compound, symmetry, functional, result, measured
palladium gallium aluminum silicide (Pd₃Ga₂Al₃Si), No. 44, r²SCAN, solar absorptivity of a planar surface 22 %; negative of the ratio of the real to the imaginary part of the permittivity at 532 nm 1.03; reflectivity R(λ = 532 nm) 58 %; visible light transmittance of a film 10 nm thick 59 %; reflectance difference between polarizations at 532 nm 8 points, -
calcium niobium vanadium oxide (CaNbVO₆), No. 8, HSE, calculated band-gap energy 4.10 eV, -
Y2OsSi2, C2/m, r²SCAN, current spin polarisation (positive for majority spin) 32 %; minimum plasma frequency over all directions 1.64 eV; ħω_p (largest principal component) 2.32 eV; resistivity–MFP product 36.7 10⁻¹⁶ Ω m²; resistivity–mean free path product along the most favorable axis 28.1 10⁻¹⁶ Ω m²; ρλ figure of merit along the least favorable axis 54.4 10⁻¹⁶ Ω m², -
calcium copper sulfide (CaCu₂S₂), No. 164, r²SCAN, formation enthalpy -1.10 eV atom⁻¹, -
lanthanum aluminum silicide (LaAlSi), No. 109, r²SCAN, density 4.67 g/cc; E_compound − E_competing phases -56 meV per atom; cohesive energy (E_coh) 4.81 eV atom⁻¹; Fermi-level density of states 0.11 per eV per atom, -
CsP4N7, Pnma, HSE, calculated direct band gap 5.31 eV, -
lithium hexafluoroarsenate, No. 148, HSE, calculated direct band gap 8.39 eV, -
BNH₂, No. 160, r²SCAN+rVV10, density 1.82 g/cc; E_compound − E_competing phases 39 meV per atom; cohesive energy (E_coh) 4.61 eV atom⁻¹, "BNH2 (tetragonal, P41212): density = 1.115 g/cm³ (115 K, calculated from lattice parameters)"